Computed values

PBEsol predicts that Tl2Cu2GeTe4 (space group #42) has a lowest optical phonon at the zone centre (negative if imaginary) of 22.53 cm⁻¹.

SevenNet-0+D3(BJ) (machine-learned potential) predicts that ordered Hg0.6Zn0.4Te (space group #160) has a lowest optical phonon at the zone centre (negative if imaginary) of 14.46 cm⁻¹.

LDA predicts that Co2Cu2Al (space group #139) has a lowest optical phonon at the zone centre (negative if imaginary) of 174.0 cm⁻¹.

MACE-MPA-0 (machine-learned potential) predicts that Fe2MnGeN (space group #140) (remark: not the ground state) has a lowest optical phonon at the zone centre (negative if imaginary) of 66.69 cm⁻¹.

r²SCAN gives CsGeSbBr6 (space group #149) a lowest optical phonon at the zone centre (negative if imaginary) of -62.77 cm⁻¹.

Stillinger-Weber (force field) predicts that CdZn2SSe2 (space group #119) has a lowest optical phonon at the zone centre (negative if imaginary) of 95.72 cm⁻¹.

PBEsol predicts that Mg2Y3 (space group #123) has a lowest optical phonon at the zone centre (negative if imaginary) of 50.66 cm⁻¹.

PET-OMat-S (machine-learned potential) predicts that Sc3SiSe2 (space group #15) has a lowest optical phonon at the zone centre (negative if imaginary) of 105.2 cm⁻¹.